Computed values

| compound | system | theory | Mo–C separation at the saddle point for the bond that breaks [angstrom] | TS imaginary frequency (lower bound) [cm^-1] | ZPE correction to the transition-state energy, relative to the separated reactants [eV] |
|---|---|---|---|---|---|
| Si(110) at 1 ML H coverage (one H on every top-layer Si) | reaction Mo(CO)6 → Mo(CO)5* + CO, lateral cell area: 1.25 nm² | r2SCAN+rVV10 | 3.15 | 71 | -0.03 |